First-principles data

formula	symmetry	case	functional	remark	result
HCO adsorbed on the (111) facet of CoSi$_2$ with Si as the terminating layer	-	-	rev-vdW-DF2	-	d(C_ads–Co_surf), shortest 1.86 Å; d(C_ads–Si_surf), shortest 2.37 Å; d(O_ads–Si_surf), shortest 1.80 Å; adsorbate C–H bond length 1.11 Å; adsorbate C–O bond length 1.32 Å
Ir	No. 225	freestanding 3 nm thick membrane with (110) surface orientation, made, 22 atomic layers	r2SCAN	not checked against measurements	formation energy per atom relative to the parent bulk crystal at 0 K 0.186 eV per atom; surface excess energy based on nominal area at 0 K 3.12 J/m2
Mo2GaC MAX phase	P63/mmc	r2SCAN structure	PBEsol + Boltzmann transport with a constant mean free path	not checked against measurements	transverse orbital magnetoresistance ratio averaged over three axes for field times mean free path of 100 T nm 0.67 %; transverse orbital magnetoresistance ratio averaged over three axes for field times mean free path of 1000 T nm 23 %; orbital magnetoresistance with field parallel to current (average of three axes, B times mean free path = 100 T nm) 0.23 %; orbital magnetoresistance with field parallel to current (average of three axes, B times mean free path = 1000 T nm) 5.4 %
monoclinic HfO2	P21/c	Se on O's site, on the O site with 3 Hf neighbours at a mean 2.08 Å, net spin 0 μB at charge +6 and 1 μB at charge +5, in a metastable form at charge +5	r2SCAN	it has rearranged away from the named sites; one charge is never the lowest (negative U); an unsure charge correction; such values missed their lab check	photoluminescence linewidth at 0 K for recombination of a conduction-band electron with the defect in charge state +6 0.47 eV
IrClBr + Br⁺ + 2e⁻ channel in the electron ionization of gas-phase IrClBr$_2$	-	-	PBE0-D3(BJ)//ωB97X-D3(BJ)	not checked against measurements	thermochemical onset at 0 K 13.90 eV
N–N pair (neutral atoms, isolated)	-	lowest electronic state found, spin-unrestricted	scalar-relativistic PBE0	unlike r2SCAN's	N↑ − N↓ at 0.25 Å separation 0.00
O vacancy near the SiO$_2$/strained-Si$_{0.75}$Ge$_{0.25}$(001) interface, strain set by Si	-	0.2 Å into the Si0.75Ge0.25 from interface 2, at a site bonded to 2 Si	HSE06	one site in one model; one charge is only metastable; a charge may be bound only by the small cell; this method missed its lab check	(+2/+1) charge transition level above the VBM of Si$_{0.75}$Ge$_{0.25}$ -1.04 eV; trap level (+2/+1) below E$_C$ of Si$_{0.75}$Ge$_{0.25}$ 1.96 eV; E$_t$ − E$_v$ (+2/+1), a-SiO$_2$ 3.34 eV; thermodynamic transition level (+2/+1), energy below the conduction band minimum of amorphous SiO$_2$ 4.13 eV; (+1/0) charge transition level above the VBM of Si$_{0.75}$Ge$_{0.25}$ -1.01 eV; trap level (+1/0) below E$_C$ of Si$_{0.75}$Ge$_{0.25}$ 1.92 eV
amorphous InGaZnO$_4$ with an O vacancy	-	mean over 3 sites with 2 In + 1 Zn around the O site	HSE06	a learned potential made the glass; not checked against measurements; the RPA puts such levels lower in energy; some of its traps are shallow in r2SCAN, and may ionise in a larger cell	(0/2+) CTL below the CBM 0.20 eV; E$_C$ − ε(+2/0) after any downhill hop in each charge state 0.20 eV; ε(+2/0) referenced downward from E$_{CBM}$, both charge states constrained to one site 0.20 eV
gas-phase dissociation Ge(allyl)Cl3 → Ge(allyl)Cl2 + Cl	-	-	ωB97M-V//ωB97X-D3(BJ)	not checked against measurements	bond cleavage energy at 0 K 3.96 eV
Cl-terminated Si(001)-(2×1) with one subsurface C atom directly below the reaction site	-	reaction SiCl2(g) + Cl* → SiCl3* (insertion in a surface bond) at a surface Si atom, 2.36 nm² cell	transition-state theory on ωB97M-V//r²SCAN+rVV10	not checked against measurements	log10 of the surface reaction rate constant in s⁻¹, starting from the adsorbed state, at 800 °C 9.3; log10 of the surface reaction rate constant in s⁻¹, starting from the adsorbed state, at 1000 °C 9.7
TiSi	Pnma	O trapped at a vacancy of Si, O next to 5 Ti, including the vacancy's formation, O taken from O2 gas, removed Si referred to the pure element	r2SCAN	not checked against measurements	energy of solution ΔE$_{sol}$ (ZPE not included) -1.70 eV; solution energy E$_{sol}$ including zero-point energy -1.68 eV
the aqueous cleavage of the Si-H bond of Si(OSiH3)3-H (a cluster model of silicon's native oxide) by water (helped by ethylenediamine)	-	3 further explicit waters, etchant at 1 mol/L, associative path	ωB97M-V/SMD//B3LYP-D4	this method missed its lab check	Gibbs energy of activation at 25 °C taken as the largest increase from the reactants or any preceding minimum 68.0 kJ/mol; common logarithm of the transition-state theory (TST) rate per bond per second in 1 molar etchant at 25 °C 0.9; log10 of the dilute-limit bimolecular TST rate constant per bond in M⁻¹ s⁻¹ at 25 °C 0.9